## C10H4S4 in C222_1
r²SCAN+SOC results
valence spin splitting: 1 meV
conduction spin splitting: 1 meV

## C30H22F10N2O4 in P-1
r²SCAN+SOC results
valence spin splitting: 0.00 meV
valence spin splitting coefficient α: 0.00 eV Å
conduction spin splitting: 0.00 meV
conduction spin splitting coefficient α: 0.00 eV Å

## Na2CdTiF8 in Cmmm
r²SCAN+SOC results
valence spin splitting: 0.00 meV
valence spin splitting coefficient α: 0.00 eV Å
conduction spin splitting: 0.00 meV
conduction spin splitting coefficient α: 0.00 eV Å

## KOH·4H2O in P2_1/c
r²SCAN+SOC results
valence spin splitting: 0.00 meV
valence spin splitting coefficient α: 0.00 eV Å
conduction spin splitting: 0.00 meV
conduction spin splitting coefficient α: 0.00 eV Å

## SrYCuTe3 in Pnma
r²SCAN+SOC results
valence spin splitting: 0.00 meV
valence spin splitting coefficient α: 0.00 eV Å
conduction spin splitting: 0.00 meV
conduction spin splitting coefficient α: 0.00 eV Å

## LiMgF3 in R3c
r²SCAN+SOC results
valence spin splitting: 0.00 meV
conduction spin splitting: 0.00 meV

## Li5CoF8 in Cmmm
r²SCAN+SOC results
valence spin splitting: 0.00 meV
valence spin splitting coefficient α: 0.00 eV Å
conduction spin splitting: 0.00 meV
conduction spin splitting coefficient α: 0.00 eV Å

## Li6NBrCl2 in C2/m
r²SCAN+SOC results
valence spin splitting: 0.00 meV
valence spin splitting coefficient α: 0.00 eV Å
conduction spin splitting: 0.00 meV
conduction spin splitting coefficient α: 0.00 eV Å

## KBiO2 in C2/c
r²SCAN+SOC results
valence spin splitting: 0.00 meV
valence spin splitting coefficient α: 0.00 eV Å
conduction spin splitting: 0.00 meV
conduction spin splitting coefficient α: 0.00 eV Å

## KLi(NH2)2 in Pnma
r²SCAN+SOC results
valence spin splitting: 0.00 meV
valence spin splitting coefficient α: 0.00 eV Å
conduction spin splitting: 0.00 meV
conduction spin splitting coefficient α: 0.00 eV Å

## Ba6As2NBr3 in C2/m
r²SCAN+SOC results
valence spin splitting: 0.00 meV
valence spin splitting coefficient α: 0.00 eV Å
conduction spin splitting: 0.00 meV
conduction spin splitting coefficient α: 0.00 eV Å

## C12H20Cl2PdS2 in P-1
r²SCAN+SOC results
valence spin splitting: 0.00 meV
valence spin splitting coefficient α: 0.00 eV Å
conduction spin splitting: 0.00 meV
conduction spin splitting coefficient α: 0.00 eV Å

## zircon-type lutetium orthovanadate in I4_1/amd
r²SCAN+SOC results
valence spin splitting: 0.00 meV
valence spin splitting coefficient α: 0.00 eV Å
conduction spin splitting: 0.00 meV
conduction spin splitting coefficient α: 0.00 eV Å

## BiB3O6 (bismuth triborate) in Pca2_1
r²SCAN+SOC results
valence spin splitting: 0.00 meV
conduction spin splitting: 190 meV

## Li3Ba2NbN4 in C2/c
r²SCAN+SOC results
valence spin splitting: 0.00 meV
valence spin splitting coefficient α: 0.00 eV Å
conduction spin splitting: 0.00 meV
conduction spin splitting coefficient α: 0.00 eV Å

## Cs2SrH2Cl2 in I4/mmm
r²SCAN+SOC results
valence spin splitting: 0.00 meV
valence spin splitting coefficient α: 0.00 eV Å
conduction spin splitting: 0.00 meV
conduction spin splitting coefficient α: 0.00 eV Å